Relaxed structures from a DFT study of these cases:
- Ge on Ga's site with added H near the interface of amorphous HfO2 on amorphous InGaZnO4
- Ge on Ga's site near the interface of amorphous HfO2 on amorphous InGaZnO4

They can include metastable forms and reference structures, such as a clean host or a free molecule. Learned potentials proposed many of the starting structures, and made any amorphous part.

A periodic cell (Ga19GeHHf40In20O160Zn20, charge +2), relaxed in r2SCAN:
261
Lattice="11 0 0 0 11 0 0 0 26.3517" pbc="T T T"
O 7.878 1.049 0.057
O 6.053 8.412 0.095
In 1.72 9.326 0.227
O 4.386 5.712 0.433
O 5.181 0.097 0.466
Ga 0.883 4.345 0.709
O 3.436 8.278 0.659
In 9.543 2.168 0.875
O 10.395 5.612 0.885
Zn 5.223 2.031 0.977
O 0.207 7.975 1.115
O 7.635 9.781 1.529
O 7.194 5.452 1.646
Zn 6.981 7.52 1.58
In 4.837 9.575 1.815
In 9.697 9.556 1.85
O 0.738 10.308 1.848
In 1.887 1.053 1.895
O 0.749 2.848 1.977
O 1.846 5.367 1.995
Zn 7.257 0.606 2.052
O 3.658 2.17 2.196
Ga 9.001 5.524 2.219
In 3.627 6.618 2.179
O 8.781 7.461 2.314
O 6.589 2.436 2.37
Ga 0.648 6.776 2.467
O 9.222 3.681 2.625
O 9.23 0.897 2.651
Zn 6.147 4.248 2.766
O 5.352 7.751 2.774
O 3.2 10.457 2.834
Zn 2.95 3.792 2.894
O 1.984 7.832 3.132
O 5.85 10.863 3.399
O 4.52 4.901 3.471
O 10.461 5.94 3.645
Ga 1.612 9.624 3.563
Zn 4.24 0.954 3.698
Zn 8.117 2.484 3.802
In 0.099 3.853 3.775
O 10.316 9.301 3.927
O 1.213 0.627 4.087
O 7.656 5.969 4.527
In 9.104 7.606 4.507
In 10.175 0.395 4.563
O 1.992 3.984 4.595
In 5.777 7.14 4.723
Ga 6.827 10.357 4.843
O 3.663 6.807 4.978
O 7.259 8.625 5.014
O 6.832 3.207 5.115
O 8.168 0.635 5.243
O 10.194 2.647 5.189
O 3.738 1.727 5.396
O 2.039 9.435 5.44
In 3.645 4.787 5.554
Ga 7.264 4.799 5.888
Zn 5.43 2.16 6.045
In 2.002 0.645 6.061
Ga 2.976 8.01 6.125
O 5.967 0.077 6.344
O 5.631 5.577 6.334
O 9.898 7.534 6.475
O 10.94 10.755 6.483
Zn 0.37 8.815 6.71
O 4.716 8.471 6.751
Ga 10.621 3.075 6.922
Ga 7.721 1.001 7.053
O 0.065 4.778 7.442
O 8.317 4.922 7.416
O 1.809 7.469 7.436
Ga 4.835 10.153 7.45
O 0.978 1.935 7.603
O 3.264 4.499 7.598
Ga 9.757 6.108 7.572
O 6.428 2.23 7.73
Zn 5.521 6.953 7.713
O 3.108 10.752 7.709
O 9.169 2.195 7.758
Zn 1.734 5.634 8.064
O 8.406 10.662 8.135
In 10.383 0.415 8.396
O 7.144 7.29 8.713
O 0.546 9.548 8.839
In 7.769 3.466 8.904
Zn 1.996 2.319 9.144
O 5.65 10.387 9.082
In 7.529 9.203 9.233
Ga 2.312 10.021 9.215
Ga 4.185 4.538 9.258
O 4.483 6.477 9.285
O 10.228 6.672 9.335
Zn 5.471 1.42 9.386
O 3.909 2.671 9.575
O 6.07 4.487 9.968
O 3.597 8.946 10.046
O 2.395 5.392 10.122
Ga 10.863 8.329 10.051
O 2.129 0.45 10.309
O 7.104 1.974 10.313
O 10.12 0.929 10.379
In 6.321 6.562 10.545
Ga 3.13 7.113 10.553
O 9.22 9.039 10.605
O 8.922 3.943 10.659
Ga 9.607 5.655 10.765
O 1.33 2.778 10.93
Ge 4.843 9.849 11.017
O 1.383 7.909 11.059
O 6.354 8.869 11.073
O 4.978 0.59 11.252
In 8.359 0.713 11.306
Zn 0.632 0.535 11.553
In 3.331 1.852 11.561
Ga 1.7 4.424 11.639
O 8.179 6.463 11.588
Zn 6.865 3.398 11.697
O 10.983 5.203 11.893
O 4.564 6.752 11.908
O 3.483 3.909 12.161
In 9.944 3.225 12.478
O 0.109 9.838 12.51
H 6.896 10.004 12.497
In 8.761 8.369 12.576
O 4.293 9.446 12.688
O 7.995 2.105 12.897
Ga 4.483 5.194 12.889
O 7.694 10.434 12.862
Ga 1.071 8.282 12.951
O 10.832 1.501 13.143
O 6.224 4.538 13.122
O 2.658 0.979 13.319
O 2.027 6.642 13.423
O 10.436 7.427 13.414
Zn 5.479 8.12 13.428
O 1.147 3.869 13.57
Zn 7.771 5.803 13.746
O 7.259 7.667 13.774
O 9.387 4.589 13.991
Zn 10.449 10.71 14.024
Hf 0.244 5.672 14.166
Zn 3.328 10.295 14.151
Hf 1.458 2.097 14.486
O 1.878 8.865 14.647
Hf 7.352 1.07 14.655
O 4.283 5.53 14.708
O 5.613 2.285 15.061
O 4.702 8.24 15.229
O 8.959 10.949 15.204
Hf 2.99 7.129 15.251
Hf 5.672 4.258 15.434
O 0.683 0.31 15.499
O 7.346 5.232 15.671
O 6.077 10.845 15.701
O 8.35 2.384 15.77
O 2.871 2.622 15.847
O 1.656 5.644 15.822
O 0.042 2.773 15.884
O 10.203 6.011 15.918
O 3.347 10.722 16.046
Hf 9.19 4.275 16.221
Hf 9.961 1.156 16.546
Hf 4.511 1.26 16.543
Hf 5.832 9.036 16.745
Hf 1.312 9.733 16.732
O 7.514 8.065 16.9
O 2.399 7.872 17.091
O 10.809 8.257 17.117
O 5.373 4.282 17.342
Hf 1.776 3.359 17.503
Hf 0.604 6.414 17.461
O 10.891 4.327 17.638
O 5.078 7.4 17.849
O 10.488 10.61 17.756
O 5.859 1.474 18.018
O 8.302 4.626 17.963
Hf 9.039 8.751 18.129
Hf 6.75 6.116 18.161
O 9.342 1.98 18.274
O 3.475 2.273 18.257
O 2.245 10.274 18.343
O 2.118 5.15 18.548
O 5.11 9.921 18.484
O 7.975 10.417 18.512
O 1.031 1.991 18.665
Hf 3.555 8.497 19.009
Hf 5.225 3.209 19.164
O 8.121 7.195 19.194
Hf 9.843 3.767 19.31
O 10.586 6.129 19.304
Hf 9.691 0.405 19.628
Hf 6.325 0.249 19.736
Hf 2.568 0.843 19.695
O 5.846 5.293 19.695
O 1.665 7.771 19.652
O 9.994 9.001 19.936
O 6.854 2.494 20.154
O 4.571 1.272 20.358
Hf 1.391 5.773 20.381
O 8.639 4.765 20.531
O 0.539 0.17 20.599
O 4.275 7.587 20.63
O 3.017 9.921 20.592
O 9.711 2.188 20.742
O 0.429 4.039 20.715
O 4.169 3.828 20.786
O 8.123 0.16 20.892
Hf 9.261 6.667 20.92
Hf 0.798 9.126 21.03
O 2.28 2.002 21.379
O 5.994 9.924 21.418
Hf 4.678 5.719 21.593
Hf 7.532 3.536 21.736
O 0.167 7.031 21.729
O 7.917 7.827 21.842
Hf 0.389 2.232 21.871
O 2.556 5.939 21.983
Hf 4.192 9.228 22.248
Hf 4.131 2.334 22.325
O 6.522 5.204 22.276
Hf 7.91 9.777 22.378
O 10.084 9.556 22.548
O 2.09 8.69 22.582
O 4.037 0.223 22.828
O 8.969 5.647 22.85
O 6.164 2.415 22.869
O 5.094 7.388 23.072
O 8.718 2.896 23.243
O 4.158 4.289 23.207
O 0.618 0.813 23.441
O 0.415 3.398 23.509
Hf 1.538 6.972 23.455
Hf 7.255 6.728 23.55
O 8.519 0.118 23.996
O 7.262 8.763 24.099
O 3.267 2.115 24.289
Hf 9.705 4.413 24.332
Hf 10.402 10.419 24.36
O 3.963 9.264 24.494
O 6.122 0.301 24.563
Hf 7.316 1.985 24.571
O 0.099 6.021 24.587
O 2.956 6.342 24.698
Hf 4.125 0.237 24.862
O 5.892 5.845 24.87
O 0.617 8.627 24.871
Hf 1.209 2.064 24.996
Hf 4.012 4.349 25.176
O 8.489 6.342 25.255
Hf 4.584 7.423 25.306
O 8.258 3.59 25.606
O 5.58 3.067 25.717
Hf 7.276 10.02 25.779
O 10.793 0.81 25.907
O 10.756 3.351 25.913
Hf 10.159 7.273 25.854
O 9.303 9.25 25.893
O 2.272 3.685 26.01
O 2.38 0.387 26.108
Zn 6.893 4.846 26.195

A periodic cell (Ga19GeHHf40In20O160Zn20, charge +2), relaxed in r2SCAN:
261
Lattice="11 0 0 0 11 0 0 0 26.3517" pbc="T T T"
O 7.807 1.037 0.062
O 5.997 8.395 0.11
In 1.681 9.318 0.222
O 4.339 5.704 0.43
O 5.138 0.078 0.455
Ga 0.834 4.339 0.718
O 3.391 8.267 0.665
In 9.468 2.175 0.873
O 10.34 5.599 0.894
Zn 5.189 2.012 0.983
O 0.184 7.962 1.116
O 7.59 9.765 1.539
Zn 6.96 7.542 1.603
O 7.157 5.46 1.682
In 4.801 9.562 1.814
O 0.713 10.298 1.849
In 1.854 1.044 1.895
In 9.668 9.565 1.858
O 0.73 2.847 1.988
O 1.811 5.363 1.994
Zn 7.223 0.588 2.064
O 3.629 2.156 2.198
In 3.604 6.604 2.191
Ga 8.964 5.522 2.257
O 8.768 7.468 2.318
O 6.573 2.423 2.352
Ga 0.627 6.776 2.474
O 9.211 0.877 2.642
O 9.196 3.674 2.648
Zn 6.13 4.221 2.793
O 5.324 7.746 2.785
O 3.178 10.447 2.834
Zn 2.916 3.781 2.888
O 1.965 7.822 3.148
O 5.826 10.854 3.413
O 4.491 4.883 3.462
Ga 1.598 9.613 3.577
Zn 4.212 0.943 3.702
O 10.444 5.938 3.655
Zn 8.102 2.453 3.802
In 0.085 3.852 3.786
O 10.315 9.301 3.933
O 1.219 0.603 4.098
O 7.674 5.967 4.517
In 9.112 7.61 4.524
In 10.182 0.393 4.574
O 1.982 3.978 4.599
In 5.782 7.134 4.724
Ga 6.825 10.356 4.842
O 3.668 6.792 4.987
O 7.263 8.624 5.015
O 6.807 3.212 5.08
O 8.168 0.642 5.229
O 10.215 2.619 5.196
O 3.744 1.715 5.407
In 3.653 4.765 5.548
O 2.051 9.414 5.462
Ga 7.286 4.785 5.871
In 2.018 0.622 6.079
Zn 5.439 2.148 6.059
Ga 2.997 7.989 6.149
O 5.654 5.564 6.311
O 5.994 0.071 6.359
O 9.92 7.535 6.489
O 10.955 10.753 6.495
Zn 0.401 8.809 6.727
O 4.746 8.453 6.756
Ga 10.658 3.046 6.926
Ga 7.761 0.993 7.054
O 0.104 4.756 7.402
O 8.363 4.886 7.379
O 1.841 7.431 7.462
Ga 4.877 10.132 7.456
O 1.017 1.916 7.628
O 3.312 4.435 7.59
Ga 9.794 6.082 7.559
O 6.473 2.23 7.72
Zn 5.584 6.928 7.698
O 3.163 10.747 7.721
O 9.205 2.173 7.761
Zn 1.773 5.575 8.052
O 8.453 10.638 8.108
In 10.42 0.404 8.427
O 7.218 7.217 8.682
O 0.635 9.547 8.833
In 7.817 3.466 8.908
O 5.727 10.375 9.084
Zn 2.076 2.274 9.154
O 4.52 6.454 9.238
In 7.691 9.11 9.18
Ga 2.393 10.016 9.243
Ga 4.235 4.51 9.257
O 10.302 6.637 9.313
Zn 5.535 1.422 9.385
O 3.978 2.635 9.594
O 6.112 4.491 9.967
Ga 10.976 8.278 10.015
O 2.432 5.334 10.077
O 3.688 8.946 10.064
O 2.217 0.438 10.335
O 7.148 1.977 10.316
O 10.117 0.949 10.395
Ga 3.159 7.077 10.471
O 8.978 3.962 10.63
In 6.349 6.576 10.564
O 9.36 9.011 10.551
Ga 9.656 5.671 10.772
Ge 5.057 9.825 10.881
O 1.419 2.719 10.955
O 1.473 7.88 11.047
O 6.503 8.798 10.976
O 5.077 0.526 11.293
In 8.336 0.655 11.334
Zn 0.661 0.577 11.51
In 3.433 1.809 11.598
Ga 1.769 4.382 11.621
O 8.228 6.482 11.582
Zn 6.882 3.404 11.697
O 4.5 6.795 11.839
O 0.049 5.184 11.874
O 3.585 3.92 12.126
In 9.955 3.221 12.451
In 8.835 8.477 12.547
O 0.308 9.902 12.54
H 4.38 8.372 12.612
O 4.517 9.351 12.685
O 8.066 2.164 12.88
Ga 4.478 5.294 12.888
Ga 1.153 8.313 12.974
O 8.04 10.47 12.958
O 6.229 4.589 13.088
O 10.959 1.558 13.157
O 2.87 0.948 13.424
O 10.527 7.447 13.357
O 1.297 3.936 13.536
O 2.11 6.731 13.519
Zn 7.803 5.854 13.657
O 7.435 7.706 13.798
O 9.43 4.622 13.952
Zn 6.17 9.042 13.979
Zn 10.59 10.761 14.04
Hf 0.299 5.684 14.14
Zn 3.379 10.273 14.341
Hf 1.566 2.147 14.424
Hf 7.629 0.976 14.606
O 4.297 5.523 14.722
O 1.929 8.932 14.765
O 5.827 2.197 15.079
O 4.677 8.331 15.2
O 9.26 0.032 15.349
Hf 5.721 4.218 15.325
O 6.514 10.456 15.328
Hf 3.053 7.125 15.352
O 0.897 0.353 15.594
O 7.325 5.277 15.62
O 8.577 2.417 15.763
O 2.963 2.754 15.8
O 0.254 2.877 15.827
O 1.665 5.597 15.871
O 10.221 6.046 15.861
O 4.001 10.75 16.143
Hf 9.133 4.355 16.166
Hf 4.526 1.557 16.585
Hf 10.201 1.312 16.676
Hf 5.645 9.198 16.816
Hf 1.086 9.656 16.789
O 7.316 8.094 16.997
O 2.229 7.847 17.131
O 5.325 4.114 17.226
O 10.63 8.226 17.16
Hf 1.747 3.446 17.399
Hf 0.522 6.405 17.457
O 10.787 4.315 17.625
O 4.863 7.434 17.742
O 10.409 10.6 17.823
O 8.216 4.709 17.921
O 5.817 1.434 18.052
Hf 6.677 6.199 18.087
Hf 8.888 8.779 18.161
O 2.24 10.268 18.228
O 0.967 1.88 18.33
O 9.269 1.994 18.335
O 3.405 2.382 18.285
O 2.016 5.19 18.561
O 7.857 10.445 18.589
O 5.053 9.861 18.676
Hf 3.426 8.491 19.016
Hf 5.178 3.267 19.182
O 7.997 7.207 19.216
Hf 9.716 3.818 19.307
O 10.479 6.114 19.308
Hf 2.466 0.846 19.627
O 5.7 5.34 19.583
Hf 9.534 0.434 19.662
O 1.537 7.796 19.682
Hf 6.208 0.236 19.82
O 9.863 8.957 19.975
O 6.776 2.538 20.183
O 4.47 1.285 20.354
Hf 1.28 5.782 20.389
O 0.425 0.209 20.542
O 8.511 4.801 20.518
O 4.161 7.608 20.647
O 2.866 9.957 20.58
O 0.353 4.01 20.655
O 9.585 2.233 20.791
O 4.101 3.852 20.788
Hf 9.166 6.691 20.918
O 8.009 0.188 20.971
Hf 0.676 9.154 21.056
O 2.18 2.017 21.306
O 5.902 9.918 21.491
Hf 4.58 5.737 21.588
Hf 7.48 3.543 21.773
O 0.064 7.015 21.752
Hf 0.3 2.236 21.867
O 7.837 7.829 21.873
O 2.459 5.936 21.985
O 6.426 5.218 22.236
Hf 4.038 2.341 22.305
Hf 4.076 9.229 22.252
Hf 7.817 9.777 22.428
O 1.99 8.691 22.584
O 10.022 9.566 22.552
O 3.934 0.226 22.821
O 6.07 2.428 22.871
O 8.864 5.597 22.853
O 5.003 7.388 23.08
O 4.067 4.298 23.202
O 8.618 2.884 23.314
O 0.546 0.813 23.431
O 0.328 3.401 23.503
Hf 7.174 6.71 23.548
Hf 1.454 6.967 23.465
O 8.452 0.077 24.034
O 7.185 8.732 24.131
O 3.183 2.118 24.268
Hf 9.619 4.411 24.37
Hf 10.341 10.414 24.378
O 6.057 0.285 24.542
O 3.881 9.268 24.497
Hf 7.199 2.003 24.61
O 0.016 6.019 24.593
O 2.882 6.349 24.707
Hf 4.059 0.245 24.851
O 5.819 5.819 24.861
O 0.55 8.618 24.881
Hf 1.14 2.065 24.988
Hf 3.954 4.345 25.172
O 8.422 6.319 25.264
Hf 4.519 7.422 25.308
O 5.502 3.023 25.695
O 8.185 3.587 25.674
Hf 7.213 10.015 25.789
O 10.732 0.806 25.907
O 10.699 3.345 25.922
Hf 10.095 7.265 25.881
O 9.247 9.236 25.913
O 2.212 3.684 26.002
O 2.325 0.391 26.104
Zn 6.862 4.911 26.218

A periodic cell (Ga19GeHHf40In20O160Zn20, charge +2), relaxed in r2SCAN:
261
Lattice="11 0 0 0 11 0 0 0 26.3517" pbc="T T T"
O 7.871 1.064 0.064
O 6.044 8.439 0.08
In 1.706 9.357 0.227
O 4.407 5.706 0.415
O 5.177 0.124 0.467
O 3.428 8.306 0.631
Ga 0.885 4.356 0.709
In 9.545 2.174 0.863
O 10.402 5.626 0.891
Zn 5.207 2.048 0.958
O 0.207 7.986 1.134
Zn 6.987 7.535 1.537
O 7.645 9.785 1.525
O 7.197 5.471 1.615
In 4.846 9.592 1.798
In 1.893 1.074 1.904
In 9.702 9.542 1.864
O 0.747 10.315 1.88
Zn 7.249 0.611 2.048
O 0.757 2.866 1.988
O 1.855 5.388 1.992
In 3.612 6.657 2.093
O 3.66 2.214 2.214
Ga 9.001 5.534 2.219
O 8.761 7.46 2.339
O 6.548 2.449 2.379
Ga 0.656 6.795 2.493
O 9.225 3.699 2.614
O 9.204 0.945 2.676
Zn 6.109 4.269 2.672
O 5.34 7.752 2.727
O 3.223 10.488 2.83
Zn 2.976 3.848 2.906
O 2.011 7.839 3.158
O 5.866 10.856 3.407
O 4.564 5.002 3.506
Ga 1.674 9.642 3.585
Zn 4.273 0.982 3.695
O 10.47 5.951 3.657
Zn 8.11 2.497 3.754
In 0.098 3.863 3.78
O 10.256 9.297 3.95
O 1.212 0.616 4.1
O 7.683 5.886 4.507
In 9.065 7.596 4.528
In 10.164 0.389 4.572
O 2.006 4.031 4.59
In 5.778 6.962 4.595
Ga 6.808 10.287 4.855
O 7.154 8.53 5.047
O 3.723 6.867 5.136
O 10.228 2.638 5.197
O 6.911 3.117 5.167
O 8.165 0.531 5.271
O 3.739 1.744 5.396
O 2.084 9.463 5.473
In 3.616 4.816 5.607
Ga 7.301 4.734 5.894
In 1.988 0.671 6.072
Zn 5.43 2.16 6.052
O 5.939 0.042 6.346
O 5.652 5.495 6.336
Ga 2.969 8.048 6.252
O 9.845 7.538 6.497
O 10.935 10.758 6.504
Zn 0.321 8.819 6.719
Ga 10.623 3.074 6.935
Ga 7.718 0.995 7.042
O 4.541 8.482 7.217
O 8.322 4.912 7.431
O 0.054 4.779 7.451
O 1.713 7.463 7.456
Ga 4.813 10.255 7.512
O 0.977 1.94 7.63
O 3.238 4.506 7.639
Ga 9.75 6.112 7.604
O 6.423 2.21 7.737
O 9.162 2.183 7.739
Zn 5.557 6.863 7.696
O 3.084 10.854 7.759
Zn 1.7 5.635 8.122
O 8.369 10.648 8.14
In 10.341 0.419 8.419
O 7.142 7.249 8.723
In 7.791 3.455 8.919
O 0.518 9.564 8.861
H 4.107 8.53 9.105
Zn 2.016 2.299 9.161
In 7.572 9.154 9.241
Ga 2.253 10.065 9.215
O 5.619 10.434 9.181
Ga 4.173 4.523 9.292
O 4.452 6.468 9.326
Zn 5.506 1.478 9.43
O 10.24 6.681 9.361
O 3.913 2.652 9.597
O 3.639 8.879 9.906
O 6.05 4.465 9.97
Ga 10.866 8.337 10.093
O 2.352 5.333 10.154
O 7.165 1.964 10.304
O 2.22 0.382 10.414
O 10.107 0.952 10.39
In 6.308 6.532 10.571
O 9.227 9.035 10.615
O 8.912 3.987 10.655
Ga 3.072 7.006 10.675
Ga 9.585 5.696 10.808
O 1.357 2.707 10.954
O 6.374 8.818 11.048
O 1.435 7.958 11.058
Ge 4.99 9.94 11.052
O 5.096 0.662 11.373
In 8.347 0.656 11.364
Zn 0.633 0.601 11.567
In 3.376 1.842 11.608
O 8.15 6.499 11.615
Zn 6.842 3.371 11.711
Ga 1.667 4.356 11.69
O 10.969 5.192 11.903
O 4.53 6.736 11.932
O 3.488 3.904 12.161
In 9.857 3.227 12.498
O 0.181 9.901 12.519
In 8.634 8.478 12.623
O 4.191 9.421 12.563
O 7.959 2.16 12.892
Ga 4.469 5.185 12.925
Ga 1.045 8.324 12.973
O 7.95 10.491 12.983
O 6.211 4.548 13.121
O 10.798 1.535 13.178
O 2.673 0.98 13.344
O 2.012 6.67 13.408
O 10.394 7.461 13.361
Zn 5.463 8.198 13.386
O 1.152 3.888 13.581
Zn 7.751 5.822 13.757
O 7.186 7.652 13.816
O 9.37 4.615 13.995
Zn 10.333 10.722 13.986
Hf 0.214 5.705 14.145
Zn 3.304 10.277 14.135
Hf 1.448 2.093 14.489
Hf 7.415 0.962 14.613
O 4.271 5.511 14.736
O 1.868 8.865 14.665
O 5.652 2.254 15.042
Hf 2.986 7.124 15.247
O 4.665 8.281 15.179
O 8.977 10.881 15.348
Hf 5.682 4.222 15.418
O 0.677 0.308 15.492
O 8.418 2.358 15.714
O 7.34 5.22 15.688
O 6.084 10.827 15.689
O 2.886 2.624 15.833
O 1.634 5.657 15.802
O 0.087 2.783 15.91
O 10.187 6.017 15.91
O 3.359 10.72 16.032
Hf 9.189 4.26 16.211
Hf 4.53 1.256 16.512
Hf 9.992 1.16 16.568
Hf 5.822 9.024 16.712
Hf 1.309 9.739 16.718
O 7.514 8.077 16.892
O 2.398 7.869 17.087
O 10.807 8.264 17.108
O 5.374 4.252 17.327
Hf 0.597 6.415 17.444
Hf 1.775 3.356 17.482
O 10.889 4.337 17.634
O 5.066 7.381 17.8
O 10.503 10.611 17.799
O 5.858 1.458 18.012
O 8.304 4.616 17.961
Hf 6.755 6.107 18.127
Hf 9.04 8.764 18.117
O 3.474 2.268 18.246
O 9.341 1.994 18.284
O 2.261 10.272 18.329
O 2.118 5.152 18.531
O 5.128 9.897 18.474
O 7.988 10.427 18.538
O 1.03 1.989 18.654
Hf 3.559 8.494 18.983
Hf 5.222 3.201 19.144
O 8.12 7.189 19.166
Hf 9.846 3.789 19.308
O 10.595 6.122 19.302
Hf 9.681 0.43 19.631
O 1.672 7.772 19.644
Hf 6.326 0.245 19.724
Hf 2.568 0.845 19.673
O 5.847 5.292 19.67
O 9.986 8.93 19.952
O 6.854 2.495 20.142
O 4.57 1.273 20.349
Hf 1.401 5.771 20.364
O 8.649 4.787 20.537
O 0.525 0.167 20.597
O 4.284 7.588 20.608
O 3.014 9.921 20.581
O 9.704 2.209 20.749
O 0.444 4.037 20.713
O 4.168 3.832 20.769
O 8.12 0.175 20.906
Hf 9.27 6.706 20.892
Hf 0.805 9.12 21.011
O 2.281 1.996 21.37
O 5.992 9.927 21.413
Hf 4.691 5.722 21.563
Hf 7.539 3.537 21.713
O 0.179 7.03 21.726
O 7.906 7.839 21.828
Hf 0.393 2.237 21.863
O 2.568 5.945 21.97
Hf 4.191 9.238 22.225
Hf 4.133 2.34 22.304
O 6.531 5.21 22.259
Hf 7.908 9.785 22.376
O 2.087 8.697 22.577
O 10.072 9.558 22.554
O 4.038 0.235 22.818
O 6.168 2.421 22.861
O 8.984 5.674 22.854
O 5.091 7.401 23.057
O 8.719 2.908 23.235
O 4.164 4.294 23.188
O 0.619 0.82 23.445
Hf 1.546 6.972 23.434
O 0.42 3.403 23.506
Hf 7.272 6.734 23.53
O 8.519 0.126 24.01
O 7.268 8.767 24.099
O 3.268 2.129 24.283
Hf 9.715 4.422 24.316
Hf 10.407 10.422 24.354
O 3.967 9.278 24.475
O 6.124 0.309 24.561
Hf 7.316 1.998 24.559
O 0.115 6.026 24.588
O 2.967 6.348 24.691
Hf 4.128 0.249 24.848
O 5.902 5.861 24.846
O 0.622 8.638 24.876
Hf 1.212 2.073 24.995
Hf 4.011 4.354 25.153
O 8.498 6.359 25.259
Hf 4.594 7.441 25.258
O 8.269 3.597 25.597
O 5.585 3.08 25.704
Hf 7.292 10.033 25.769
O 10.8 0.814 25.917
O 10.762 3.361 25.913
Hf 10.172 7.276 25.853
O 9.312 9.254 25.897
O 2.277 3.696 26.01
O 2.388 0.406 26.116
Zn 6.912 4.868 26.158
